- C5H12MgN2O9 (space group P-1, no. 2): r2SCAN+rVV10 O 2p PDOS per atom integrated over occupied states 4.9, occupied O 2p band center relative to the valence band maximum -4.07 eV
- La2AuSn3 (space group Fmmm): r2SCAN Sn 5s PDOS per atom integrated over occupied states 1.3, occupied Sn 5s band centre relative to EF -8.01 eV, Sn 5p PDOS per atom integrated over occupied states 2.8, occupied Sn 5p band centre relative to EF -2.91 eV
- RbTlAs2O6 (space group C2/c, no. 15): r2SCAN As 4s PDOS per atom integrated over occupied states 0.6, occupied As 4s band center relative to the valence band maximum -8.84 eV, As 4p PDOS per atom integrated over occupied states 1.3, occupied As 4p band center relative to the valence band maximum -5.03 eV, O 2p PDOS per atom integrated over occupied states 4.9, occupied O 2p band center relative to the valence band maximum -2.72 eV
- Ra2YRuO6 (space group Fm-3m, no. 225): r2SCAN Y 4d PDOS per atom integrated over occupied states 1.4, occupied Y 4d band center relative to the valence band maximum -3.16 eV, Ru 4d PDOS per atom integrated over occupied states 5.6, occupied Ru 4d band center relative to the valence band maximum -4.07 eV, O 2p PDOS per atom integrated over occupied states 5.1, occupied O 2p band center relative to the valence band maximum -2.44 eV